Computed values

WPtSi [Cmcm] / MACE-MPA-0 (machine-learned potential) (remark: doubtful: it relaxed to a cell whose proportions differ from the given one's by over 8%) / formation enthalpy -0.07 eV atom⁻¹